{"formula": "ferroelectric orthorhombic HfO2", "case": "In incorporated on the Hf sublattice (In_Hf), charge +1, spin 1, about C1 symmetry, nucleus: O with 3 Hf at 2.11 to 2.25 Å and 1 O at 2.34 Å, 4.43 Å from the atom with the most spin", "xc": "PBEsol on HSE06 geometries", "remark": "a lower, rearranged state exists; the electron may be partly the host's own", "¹⁷O isotropic hyperfine coupling constant [MHz]": -14.3, "A_dip(¹⁷O) (A∥ = A_iso + 2A_dip) [MHz]": -27.4, "electric quadrupole interaction constant eQV_zz/h of O-17 [MHz]": -4.49, "spin-up minus spin-down electron count in the atom's Voronoi cell [electrons]": 0.365}